Q: What does PBE+D3(BJ) give for an As atom occupying a Se lattice site in ZrSnS₂Se₂ (No. 10) (substituted fraction x = 1/8)?
A: The N(E) within ~0.4 eV of E_F is 0.226 states/eV per atom.

Q: What does PBEsol give for ZrOsP (P-62m)?
A: The N(E) within ~0.4 eV of E_F is 0.469 states/eV per atom.

Task: estimate the WC result for Ti₃TaSi₄ (No. 47).
Answer: N(E) within ~0.4 eV of E_F 0.582 states/eV per atom

Q: What does PBE give for neutral interstitial N in CsCl-type AuMg (32 atoms per supercell)?
A: The N(E) within ~0.4 eV of E_F is 0.293 states/eV per atom.

Task: estimate the PBE+D3(BJ) result for an As atom occupying a S lattice site in MoTaS₂Se₂ (No. 187) (substituted fraction x = 1/8).
Answer: N(E) within ~0.4 eV of E_F 0.414 states/eV per atom

Q: What does PBEsol give for a neutral Mo-site vacancy in MoGaAs (No. 42) (27-atom supercell at +0.8% (110) epitaxial strain)?
A: The N(E) within ~0.4 eV of E_F is 0.295 states/eV per atom.

Q: What does PBE give for a N atom occupying an O lattice site (site 1 of 4) in WRe₂O₉ (No. 123) (5.56% N doping)?
A: The N(E) within ~0.4 eV of E_F is 0.170 states/eV per atom.

Task: estimate the LDA result for CaScPt₄ (No. 216).
Answer: N(E) within ~0.4 eV of E_F 0.666 states/eV per atom

Q: What does PBE give for neutral interstitial O in NbW₂ (No. 139) (27 atoms per supercell)?
A: The N(E) within ~0.4 eV of E_F is 0.481 states/eV per atom.

Task: estimate the r2SCAN result for a neutral Ni-site vacancy (next to 4 Ni) in τ-Ni₂₃B₆ (29 atoms per supercell) (remark: doubtful).
Answer: N(E) within ~0.4 eV of E_F 0.912 states/eV per atom, spin polarization ratio near the Fermi energy -39.82 % and total magnetization of the cell 4.998 Bohr magnetons

Q: What does PBE give for h-TiAl₂?
A: The N(E) within ~0.4 eV of E_F is 0.484 states/eV per atom.

Q: What does revPBE give for a Hg atom occupying an Al lattice site in AuAlTe₂ (No. 160) (substituted fraction x = 1/7)?
A: The N(E) within ~0.4 eV of E_F is 0.183 states/eV per atom.

Q: What does LAK give for TaNbN2 (P-6m2)?
A: The N(E) within ~0.4 eV of E_F is 0.055 states/eV per atom.

Q: What does r2SCAN give for the NiAs-type NiSb(112̄0) surface (film 7.8 angstroms in thickness)?
A: The N(E) within ~0.4 eV of E_F is 0.575 states/eV per atom.

Task: estimate the r2SCAN+rVV10 result for WNbS3Te (P3m1) (remark: doubtful).
Answer: N(E) within ~0.4 eV of E_F 0.456 states/eV per atom

Task: estimate the rev-vdW-DF2 result for a Fe atom occupying a vanadium lattice site in HfVS₄ (No. 164) (substituted fraction x = 1/4).
Answer: N(E) within ~0.4 eV of E_F 0.484 states/eV per atom, spin polarization ratio near the Fermi energy 14.86 %, total magnetization of the cell 4.79 Bohr magnetons and highest spin moment of any atom 2.094 Bohr magnetons

Task: estimate the PBEsol result for a neutral C-on-N antisite in Hf2Zr2C3N (R3m) (32-atom cell).
Answer: N(E) within ~0.4 eV of E_F 0.157 states/eV per atom

Task: estimate the rSCAN result for Ta₃Nb₃V₂N₈ (No. 156).
Answer: N(E) within ~0.4 eV of E_F 0.105 states/eV per atom

Q: What does PBEsol give for a N atom occupying an O lattice site (site 1 of 4) in KLaFeTaO₆ (No. 99) (8.33% N doping) (remark: not the ground state)?
A: The N(E) within ~0.4 eV of E_F is 0.273 states/eV per atom, the spin polarization ratio near the Fermi energy is -56.23 %, the total magnetization of the cell is 6.189 Bohr magnetons and the highest spin moment of any atom is 2.450 Bohr magnetons.

Task: estimate the PBEsol result for CuAl2O4 (I41/amd) (remark: doubtful).
Answer: N(E) within ~0.4 eV of E_F 0.445 states/eV per atom and spin polarization ratio near the Fermi energy -78.53 %

Task: estimate the PBE result for EuCo2Al9 (P6/mmm) (remark: doubtful).
Answer: N(E) within ~0.4 eV of E_F 0.493 states/eV per atom and spin polarization ratio near the Fermi energy 55.42 %

Q: What does PW91 give for Ni2GeSi (Pmm2)?
A: The N(E) within ~0.4 eV of E_F is 0.471 states/eV per atom.

Q: What does PBEsol give for Ta₂NbN₃ (No. 143)?
A: The N(E) within ~0.4 eV of E_F is 0.115 states/eV per atom.

Q: What does r2SCAN give for a sheet of Hf2SSe2Te?
A: The N(E) within ~0.4 eV of E_F is 0.076 states/eV per atom.

Q: What does r2SCAN give for HfTa₅N₆ (No. 12)?
A: The N(E) within ~0.4 eV of E_F is 0.315 states/eV per atom.

Task: estimate the PBE result for a Hf atom occupying a Ti lattice site in FeB-type TiSi (12.5% Hf doping).
Answer: N(E) within ~0.4 eV of E_F 0.387 states/eV per atom

Task: estimate the PBE+D3(BJ) result for NbMoSe₃Te (No. 156).
Answer: N(E) within ~0.4 eV of E_F 0.474 states/eV per atom

Q: What does LDA give for a Ga atom occupying a Nb lattice site in NbC (No. 216) (substituted fraction x = 1/16)?
A: The N(E) within ~0.4 eV of E_F is 0.501 states/eV per atom.

Task: estimate the PBEsol result for a neutral Ni-on-Fe antisite in FeNiB (Ima2) (24-atom cell).
Answer: N(E) within ~0.4 eV of E_F 0.775 states/eV per atom, spin polarization ratio near the Fermi energy -35.43 %, total magnetization of the cell 14.7 Bohr magnetons and highest spin moment of any atom 1.841 Bohr magnetons

Q: What does r2SCAN+SOC give for a neutral Cu-on-In antisite in Y2InCu (P4/mmm) (32-atom cell)?
A: The N(E) within ~0.4 eV of E_F is 0.724 states/eV per atom.

Task: estimate the PBE result for F substituting for N (site 3 of 5) in TaNb4N5 (Amm2) (10% F).
Answer: N(E) within ~0.4 eV of E_F 0.197 states/eV per atom

Q: What does PBEsol give for a neutral Sr-site vacancy in SrGa₂ (No. 191) (24 atoms per supercell)?
A: The N(E) within ~0.4 eV of E_F is 0.536 states/eV per atom.